Simulation summary

AgP15 (No. 2) by r²SCAN+rVV10 shifted to the HSE06 gap => theoretical onset–gap separation (E_onset − E_gap) 0.32 eV, energy at which direct absorption first reaches 10 per micrometre 2.36 eV, optical absorption coefficient for vertical transitions at a wavelength of 589 nm 7.9 per μm, ideal solar conversion efficiency of a 0.5 micron thick PV cell without phonon-assisted absorption 19.5 %
C16H14O5 (No. 2) by r²SCAN+rVV10 shifted to the HSE06 gap => theoretical onset–gap separation (E_onset − E_gap) 0.13 eV, energy at which direct absorption first reaches 10 per micrometre 2.61 eV, optical absorption coefficient for vertical transitions at a wavelength of 589 nm 0.00 per μm, ideal solar conversion efficiency of a 0.5 micron thick PV cell without phonon-assisted absorption 9.5 %
double perovskite Sr2InReO6 by r²SCAN shifted to the HSE06 gap => theoretical onset–gap separation (E_onset − E_gap) 0.16 eV, energy at which direct absorption first reaches 10 per micrometre 1.49 eV, optical absorption coefficient for vertical transitions at a wavelength of 589 nm 1.1 per μm, ideal solar conversion efficiency of a 0.5 micron thick PV cell without phonon-assisted absorption 16.9 %
Tl3La2HoTe6 (No. 12) by r²SCAN+rVV10 shifted to the HSE06 gap (remark: 4f levels left out) => theoretical onset–gap separation (E_onset − E_gap) 1.18 eV, energy at which direct absorption first reaches 10 per micrometre 2.86 eV, optical absorption coefficient for vertical transitions at a wavelength of 589 nm 0.022 per μm, ideal solar conversion efficiency of a 0.5 micron thick PV cell without phonon-assisted absorption 6.4 %
LaCoN3 (No. 2) by r²SCAN shifted to the HSE06 gap => theoretical onset–gap separation (E_onset − E_gap) 0.27 eV, energy at which direct absorption first reaches 10 per micrometre 1.63 eV, optical absorption coefficient for vertical transitions at a wavelength of 589 nm 39 per μm, ideal solar conversion efficiency of a 0.5 micron thick PV cell without phonon-assisted absorption 23.4 %
Li3TcH7 (No. 1) by r²SCAN shifted to the HSE06 gap => theoretical onset–gap separation (E_onset − E_gap) 0.21 eV, energy at which direct absorption first reaches 10 per micrometre 2.58 eV, optical absorption coefficient for vertical transitions at a wavelength of 589 nm 0.00 per μm, ideal solar conversion efficiency of a 0.5 micron thick PV cell without phonon-assisted absorption 15.8 %
Sr2VS4 (No. 11) by r²SCAN+rVV10 shifted to the HSE06 gap => theoretical onset–gap separation (E_onset − E_gap) 0.07 eV, energy at which direct absorption first reaches 10 per micrometre 2.02 eV, optical absorption coefficient for vertical transitions at a wavelength of 589 nm 20 per μm, ideal solar conversion efficiency of a 0.5 micron thick PV cell without phonon-assisted absorption 22.4 %
BiCdSe2Br (Pnma) by r²SCAN+rVV10 shifted to the HSE06 gap => theoretical onset–gap separation (E_onset − E_gap) 0.23 eV, energy at which direct absorption first reaches 10 per micrometre 2.67 eV, optical absorption coefficient for vertical transitions at a wavelength of 589 nm 0.00 per μm, ideal solar conversion efficiency of a 0.5 micron thick PV cell without phonon-assisted absorption 13.1 %
MnFeCl5 (No. 15) by r²SCAN+U+rVV10 shifted to the HSE06 gap => theoretical onset–gap separation (E_onset − E_gap) 0.12 eV, energy at which direct absorption first reaches 10 per micrometre 2.84 eV, optical absorption coefficient for vertical transitions at a wavelength of 589 nm 4.1 per μm, ideal solar conversion efficiency of a 0.5 micron thick PV cell without phonon-assisted absorption 21.9 %
CsLiZrS3 (No. 63) by r²SCAN shifted to the HSE06 gap => theoretical onset–gap separation (E_onset − E_gap) 0.28 eV, energy at which direct absorption first reaches 10 per micrometre 2.84 eV, optical absorption coefficient for vertical transitions at a wavelength of 589 nm 0.00 per μm, ideal solar conversion efficiency of a 0.5 micron thick PV cell without phonon-assisted absorption 11.2 %
Tl2Cu2TiTe4 (C222) by r²SCAN+rVV10 shifted to the HSE06 gap => theoretical onset–gap separation (E_onset − E_gap) 0.41 eV, energy at which direct absorption first reaches 10 per micrometre 2.01 eV, optical absorption coefficient for vertical transitions at a wavelength of 589 nm 20 per μm, ideal solar conversion efficiency of a 0.5 micron thick PV cell without phonon-assisted absorption 21.6 %
NaMgIrO4 (No. 74) by r²SCAN shifted to the HSE06 gap => theoretical onset–gap separation (E_onset − E_gap) 0.23 eV, energy at which direct absorption first reaches 10 per micrometre 2.64 eV, optical absorption coefficient for vertical transitions at a wavelength of 589 nm 0.00 per μm, ideal solar conversion efficiency of a 0.5 micron thick PV cell without phonon-assisted absorption 14.7 %